Computed values

Formula & Space group & System & Method & Result \\
\hline
TaNb3As2P2 & Cm & -3.6% biaxial strain in the (001) plane, other dimensions held & HSE03+SOC & E(ε) − E(0) 63.03 meV per atom; half-trace of the in-plane stress tensor (compression negative) -18.67 GPa \\
Al$_{3}$GaZn$_{2}$O$_{8}$ & R$\bar{3}$m & +1.2% biaxial strain in the (0001) plane & r2SCAN+D4 & E(ε) − E(0) 3.685 meV per atom; half-trace of the in-plane stress tensor (compression negative) 5.063 GPa \\
BiAgF$_{4}$ & I4$_{1}$/amd & +2.4% biaxial strain in the (001) plane, other dimensions held & PBEsol & E(ε) − E(0) 8.677 meV per atom; half-trace of the in-plane stress tensor (compression negative) 3.640 GPa \\
cubic Na$_{3}$Sb & - & +0.5% uniaxial strain along [001] & PBEsol & E(ε) − E(0) -0.023 meV per atom; axial stress under uniaxial loading (tensile positive) 0.045 GPa \\
LiIBr2 & P63/mmc & -1% uniaxial strain along [1-100] & PBEsol & E(ε) − E(0) 0.171 meV per atom; axial stress under uniaxial loading (tensile positive) -0.181 GPa \\
HgCs$_{2}$Po$_{2}$ & C2/m & +0.5% uniaxial strain along [001] & PBEsol & E(ε) − E(0) 0.084 meV per atom; axial stress under uniaxial loading (tensile positive) 0.035 GPa \\
Sn$_{2}$S$_{3}$Se & P$\bar{1}$ & -0.8% biaxial strain in the (100) plane & CHGNet 0.3.0+D3(BJ) (machine-learned potential) & E(ε) − E(0) 0.625 meV per atom; half-trace of the in-plane stress tensor (compression negative) -0.553 GPa \\
AlSc$_{2}$N$_{3}$ & I4/mmm & -1% biaxial strain in the (001) plane & PBEsol & E(ε) − E(0) 3.011 meV per atom; half-trace of the in-plane stress tensor (compression negative) -4.686 GPa \\
Zn$_{3}$CdMgS$_{5}$ & R3m & -1% biaxial strain in the (0001) plane & PBEsol & E(ε) − E(0) 1.667 meV per atom; half-trace of the in-plane stress tensor (compression negative) -1.290 GPa \\
SnIn$_{2}$S & I$\bar{4}$2d & -0.75% biaxial strain in the (001) plane & r2SCAN & E(ε) − E(0) 0.555 meV per atom; half-trace of the in-plane stress tensor (compression negative) -0.391 GPa \\
AuC2N3 & Cmcm & +2.4% biaxial strain in the (001) plane & rVV10 & E(ε) − E(0) 1.731 meV per atom; half-trace of the in-plane stress tensor (compression negative) 0.751 GPa \\
CaSrI$_{4}$ & P2/m & -2% biaxial strain in the (100) plane & r2SCAN+D3(BJ) & E(ε) − E(0) 3.495 meV per atom; half-trace of the in-plane stress tensor (compression negative) -0.667 GPa \\
GaInPSb & Pmm2 & +1% biaxial strain in the (100) plane & PET-OMat-S (machine-learned potential) & E(ε) − E(0) 1.615 meV per atom; half-trace of the in-plane stress tensor (compression negative) 0.921 GPa \\
B$_{7}$NP$_{6}$ & I$\bar{4}$m2 & -3.6% uniaxial strain along [001] & PET-MAD-S 1.6 (machine-learned potential) & E(ε) − E(0) 14.73 meV per atom; axial stress under uniaxial loading (tensile positive) -11.68 GPa \\
wurtzite BeO & P6$_{3}$mc & +1.5% biaxial strain in the (11-20) plane, other dimensions held & PBEsol & E(ε) − E(0) 4.498 meV per atom; half-trace of the in-plane stress tensor (compression negative) 7.807 GPa \\
GaSc$_{2}$P & Cmcm & -0.5% biaxial strain in the (001) plane & MACE-MPA-0 (machine-learned potential) & E(ε) − E(0) 0.472 meV per atom; half-trace of the in-plane stress tensor (compression negative) -0.773 GPa \\